First-principles data

With LDA, we obtain for wurtzite GaN with Li on 8.33% of the cation sites and Si on 16.7% of the cation sites (stress-free, one quasi-random Ga36Si8Li4N48 cell) (remark: not checked against measurements) a low-frequency dielectric constant for E ⊥ c, clamped cell of 9.87 and a static k value along c at fixed strain of 10.54.
With ωB97M-V//ωB97X-D3(BJ), we obtain for the unimolecular decomposition of the free PH$_2$Br cation to H + PHBr⁺ (remark: not checked against measurements) a reaction energy for dissociation at 0 K of 2.57 eV.
With r²SCAN, we obtain for wurtzite AlN doped with 8.33% Sc on the cation sites ((0001)-oriented film at +3% biaxial strain, single Al$_{44}$Sc$_4$N$_{48}$ special quasirandom structure, monodomain) (remark: not checked against measurements) an elastic constant C$_{11}$ of 329 GPa, an elastic constant C$_{12}$ of 104 GPa, an elastic constant C$_{13}$ of 111 GPa, an elastic constant C$_{33}$ of 247 GPa and an elastic constant C$_{44}$ of 129 GPa.
With ωB97M-V//ωB97X-D3(BJ), we obtain for gaseous (CH3)2CHNN (remark: not checked against measurements) an adiabatic ionization energy (cation is a weakly bound complex of fragments) of 6.32 eV.
With CCSD(T)//ωB97X-D3(BJ), we obtain for the gas-phase dissociative electron attachment e⁻ + TiOF2 → TiOF + F⁻ (remark: not checked against measurements; some of this molecule's thresholds have a large triples correction) a thermochemical onset at 0 K of 3.21 eV.
Calculations on a Si-on-C antisite in 4H-carborundum (C(k) site, total magnetization 1 μ_B (q = +1) and 0 μ_B (q = 0)) with HSE (remark: such values missed their lab check) yield an emission bandwidth at 0 K for electron capture by a center of charge +1 of 0.42 eV.
With ωB97M-V//PBE0-D3(BJ), we obtain for the gas-phase reaction BiMe2(SH) → BiMe2 + SH (remark: not checked against measurements) a bond dissociation energy at 298 K (as an enthalpy) of 245.2 kJ mol⁻¹, a Gibbs energy change on reaction at 298 K and 1 bar of 203 kJ mol⁻¹, a Gibbs energy change on reaction at 500 K and 1 bar of 174 kJ mol⁻¹ and a Gibbs energy change on reaction at 700 K and 1 bar of 145 kJ mol⁻¹.
With PBEsol on HSE06 geometries, we obtain for Al at a substitutional site complexed with Al at a substitutional site in c-elemental silicon (charge -1, spin 1/2, about D3d symmetry, nucleus: Si with 4 Si at 2.35 to 2.36 Å, 3.74 Å from the atom with the most spin, mean of 6 alike) (remark: the isotropic part lacks core polarization) a ²⁹Si isotropic hyperfine coupling constant of -14.6 MHz and a b(²⁹Si) (A∥ = a + 2b) of -3.59 MHz.
With r2SCAN+rVV10, we obtain for Co-doped, O-deficient tetragonal HfO$_2$ (P42/nmc) with Co on 9.38% of cation sites and compensating vacancies on 4.69% of O sites (cell and ions relaxed to zero stress, single Hf$_{29}$Co$_3$O$_{61}$ SQS cell) (remark: not checked against measurements; the tetragonal cell is distorted, and is tetragonal only on average) a smallest pseudocubic lattice constant of 5.061 angstrom, a second-longest pseudocubic lattice parameter of 5.073 angstrom and a longest cell edge in the pseudocubic setting of 5.091 angstrom.
Calculations on gaseous InH2(SMe) (name: dihydrido(methanethiolato)indium) with binary-encounter-Bethe (BEB) theory on Hartree-Fock orbitals with an ωB97M-V threshold (remark: not checked against measurements) yield an electron-impact TICS at 70 eV of 11.6 Å², an electron-impact TICS at 100 eV of 11.1 Å², an electron-impact TICS at 200 eV of 8.67 Å², an electron-impact TICS at 500 eV of 5.12 Å² and an electron-impact TICS at 1000 eV of 3.13 Å².
With LAK on r2SCAN geometries, we obtain for an O atom (bonded to 1 In and 2 Ga; to 2 In and 2 Ga without the defect; 2.45 Å from the defect) at an O vacancy (charge +2; the missing O was bonded to 1 In and 3 Ga; nearest metals In at 2.0 Å, Ga at 2.2 Å, Ga at 2.4 Å, Ga at 2.8 Å and Ga at 3.3 Å) in amorphous In-Ga mixed oxide with a molar In-to-Ga ratio of 1:5 (remark: such values missed their lab check; a learned potential made the glass; includes a lasting rearrangement of the glass) an oxygen-17 quadrupolar coupling C_Q of 3.98 MHz.
Calculations on P substituting for O in cuprite (dicopper oxide) with HSE (remark: not checked against measurements) yield a ZPL position for electron capture by a center of charge 0 of 1.33 eV, a relaxation energy for electron capture in charge state 0 of 0.18 eV, a mean phonon energy of the q → q − 1 electron-capture transition with q = 0 of 31 meV, a Huang–Rhys factor (lower bound) for electron capture in the 0 charge state of 5.9, a classical electron capture barrier for charge state 0 of 1.80 eV and a PL band maximum ħω_max for radiative capture of a CBM electron in charge state 0 of 1.15 eV.